{"compound": "GaZnAuZr", "space_group": "Pmmm", "method": "DFT (r2SCAN)", "mean imaginary part of the interband dielectric function from 800 to 2500 nm": 26}
{"compound": "NiMoSi", "space_group": "P2_1/m", "method": "DFT (r2SCAN)", "mean imaginary part of the interband dielectric function from 800 to 2500 nm": 38}